With r²SCAN ΔSCF, we obtain for a boron monovacancy in h-boron nitride (at the measured lattice, charge -3, atom: B with 4 N at 1.50 to 1.66 Å, 2.9 Å from the defect) (remark: such values missed their lab check, which had only other elements) a ΔBE(B 1s) vs. defect-free bulk of -2.61 eV, an initial-state contribution to the B 1s core-level shift relative to the perfect crystal of -2.52 eV and a final-state term of the B 1s CLS (referenced to the defect-free bulk) of -0.09 eV.

With PBEsol ΔSCF on r²SCAN geometries, we obtain for B on Si's site next to Ge on Si's site in alpha-quartz SiO2 [P3221] (charge -1, atom: B with 4 O at 1.47 to 1.49 Å, part of the defect) (remark: such values missed their lab check, which had only other elements) a B 1s XPS chemical shift vs. B on the Si site (q = -1) of -0.05 eV.